First-principles data

When Co5Pd [Cm] is calculated with WC, the DOS within ~0.4 eV of E_F is 0.921 states/eV per atom, the electron spin polarization in an energy window around E_F is -64.01 % and the max. atomic spin moment m_s is 1.730 μB.
When In substituting for Pd in PdNi [R-3m] (25% In) is calculated with TPSS, the DOS within ~0.4 eV of E_F is 1.157 states/eV per atom, the electron spin polarization in an energy window around E_F is -48.50 % and the max. atomic spin moment m_s is 0.573 μB.
When Ta on the Nb site in Mo1 Nb1 S4 [Pmma] (1 in every 4 substituted) is calculated with LDA (remark: doubtful), the DOS within ~0.4 eV of E_F is 0.449 states/eV per atom.
We ran PBE+D3(BJ) on Mo2Ta2S7Se [P3m1] (remark: doubtful) and found that its DOS within ~0.4 eV of E_F is 0.334 states/eV per atom.